Computed values

[GGA-PBEsol] InPd₃ (#59): θD from the mean sound velocity = 269.0 K
[HSE06 hybrid DFT] Ga₅N₂P₃ (100) surface (#44), film 5.4 angstroms in thickness: E_vac − E_VBM = 5.70 eV
[LAK] Al₅Rh₂Hf (#139), neutral aluminum self-interstitial (Alᵢ), 40-atom simulation cell: DOS near EF (about ±0.4 eV) = 0.302 states/eV per atom
[PET-OMat-S (machine-learned potential)] 14H polytype of lead(II) iodide, ultrathin sheet, 1 ML (remark: doubtful: it includes the strain energy of another functional's geometry): formation energy from the elements = -0.80 eV atom⁻¹
[r2SCAN meta-GGA] Zr4NiS8 (C2/m): DOS near EF (about ±0.4 eV) = 0.335 states/eV per atom
[PET-OMat-S (machine-learned potential)] Ti3C2Si (P63/mmc), Sn substituting for Si, 1 in 8: substitution energy E_sub = 0.47 eV
[GGA-PBEsol] K3PdH5 (P4/mbm), neutral H vacancy (1-fold site), 36-atom cell, from the pure elements: formation energy E_f = 1.32 eV
[r2SCAN meta-GGA] Mo₄VGe₃ (101) surface (#140), film 6.5 angstroms in thickness: vacuum work function = 4.31 eV
[HSE06 hybrid DFT] Mo₂W₃V₃ (100) surface (#71), film 7.7 angstroms in thickness: vacuum work function = 3.92 eV
[r2SCAN+D3(BJ)-ATM] Mo₂W₃S₅Se₅ (#8): cell volume per atom = 19.6 A^3/atom
[GGA-PBEsol] Pt3AuSb8 (R-3): lowest Γ-point phonon frequency excluding acoustic modes (imaginary reported as negative) = 61.05 cm^-1
[MS-B86bl] Zr₃Hf₃CN₃ (#8), substitutional vanadium impurity at the hafnium site (next to 3 N), 1 in every 9 substituted: DOS near EF (about ±0.4 eV) = 0.478 states/eV per atom
[r2SCAN+rVV10] β-GaSe (P63/mmc), Ge substituting for Se, 1 in 16: substitution energy E_sub = 2.87 eV
[r2SCAN meta-GGA] Ag₂W₅ (110) surface (#12), film 13.1 angstroms in thickness: computed band gap = 0.00 eV
[MS-PBEl] Mg₂Fr₄Se₃S (#8): formation energy from the elements = -1.26 eV atom⁻¹
[vdW-DF3-opt1] SnCuPd₂ (#123), neutral copper-on-tin antisite defect (CuSn), 32-site supercell, all Δμ = 0 relative to the elemental phases (remark: doubtful: it includes the strain energy of another functional's geometry): formation energy E_f = 0.57 eV
[GGA-PBEsol] HfSrSb₂ (#166): cell volume per atom = 28.9 A^3/atom
[r2SCAN meta-GGA] NiSrGe₂ (100) surface (#65), film 10.3 angstroms in thickness: vacuum work function = 3.57 eV
[GGA-PBEsol] VCuAl (I4mm), neutral V-on-Al antisite, 27-atom cell: DOS near EF (about ±0.4 eV) = 0.648 states/eV per atom
[r2SCAN meta-GGA] Sr3Nb4O12 (Im-3): unit cell dimension a = 7.994 angstrom
[r2SCAN meta-GGA] Ta3WSe8 (Cm), neutral Se vacancy (site 4 of 8), 36-atom cell, from the pure elements (remark: doubtful: it includes the strain energy of another functional's geometry): formation energy E_f = 2.30 eV
[HSE06 hybrid DFT] Zn₄MgSe₅ (#82), neutral selenium vacancy (VSe) (next to 1 Mg and 3 Zn), 30-atom simulation cell: average outward displacement of the defect's nearest neighbors = -0.233 angstrom, maximum change in position of a host atom = 0.679 angstrom
[HSE06 hybrid DFT] Mg₂SrP₂O₈ (101̄1) surface (#147), film 3.9 angstroms in thickness: computed minimum vertical band gap = 5.630 eV
[vdW-DF-cx] Ga₃In₂As₂Sb₃ (100) surface (#44), film 8.6 angstroms in thickness (remark: doubtful: it includes the strain energy of another functional's geometry): surface energy σ = 0.59 J/m^2